- AlN (aluminum nitride), Al-site Fe, spin-5/2 defect with charge 0 in a roughly C_3v configuration: DD-PBE0 on HSE06 geometries net spin magnetization summed over all Al sites 0.12 electrons, net spin magnetization summed over all Fe sites 4.11 electrons, net spin magnetization summed over all N sites 0.77 electrons
- sapphire (aluminium oxide), Ni interstitial, -1 charge state, S = 1/2, symmetry close to C1: hybrid DFT (HSE06) (remark: this charge is never the stable one) net spin magnetization summed over all Al sites 0.29 electrons, net spin magnetization summed over all Ni sites 0.22 electrons, net spin magnetization summed over all O sites 0.50 electrons